Simulation summary

compound & symmetry & method & remark & energy of formation [eV per atom] \\
\hline
RhTiGe & No. 194 & DFT (PBEsol) & - & -0.8 \\
In3GaAl2As2Sb4 & P1 & MS2 & doubtful: it includes the strain energy of another functional's geometry & -0.2 \\
LaAuCu2 & Cmcm & DFT (PBEsol) & - & -0.4 \\
TiTaNi2Al3Si & Pmm2 & r2SCAN meta-GGA & - & -0.4 \\
Sc3Sb2Te & C2/m & DFT (PBEsol) & doubtful: it relaxed to a cell whose proportions differ from the given one's by over 8% & -1.1 \\
Ir₄Sc₂Mg₂B & No. 139 & DFT-LDA & doubtful: it includes the strain energy of another functional's geometry & -0.7 \\
Zn₂Hg₃Te₅ & No. 160 & r²SCAN+D4 & - & -0.3 \\
Fe₂Te & No. 164 & rVV10 & - & 0.1 \\
Be2Cd2SnPb3As8 & C2 & r2SCAN meta-GGA & - & -0.1 \\
ScFrSe₂ & No. 194 & HSE06 hybrid DFT & - & -1.7 \\
CuPt₄ & No. 87 & MS-B86bl & doubtful: it includes the strain energy of another functional's geometry & -0.1 \\
AlNbTaMoC₃ & No. 6 & DFT (PBEsol) & - & -0.2 \\
Sc2BiSbO8 & Immm & MACE-MPA-0 (machine-learned potential) & - & -2.3 \\
TiVO4 & Pmma & BEEF-vdW & doubtful: it includes the strain energy of another functional's geometry & -2.7 \\
InZnScY & No. 216 & DFT (PBEsol) & - & -0.4 \\
Ca2Al3 & Fdd2 & PET-MAD-S 1.6 (machine-learned potential) & - & -0.3 \\
Co₈Ir & No. 139 & BEEF-vdW & doubtful: it includes the strain energy of another functional's geometry & 0.1 \\
Sn₃P₂Se₆ & No. 147 & MS2 & doubtful: it includes the strain energy of another functional's geometry & -0.2 \\
PdCsBr₃ & No. 15 & PET-OMAD-S (machine-learned potential) & - & -1.0 \\
AlTi₂ & No. 189 & DFT-LDA & doubtful: it includes the strain energy of another functional's geometry & -0.3 \\
Sn₃Rh₂RuU₃ & No. 174 & PET-OMat-S (machine-learned potential) & - & -0.4 \\
In₅Cu₃Ni₂ & No. 8 & r2SCAN meta-GGA & - & -0.1 \\
Zn₃HgSTe₃ & No. 156 & HSE06 hybrid DFT & doubtful: it includes the strain energy of another functional's geometry & -0.5 \\
Co₂CaB₂N & No. 139 & DFT-LDA & doubtful: it includes the strain energy of another functional's geometry & -0.8 \\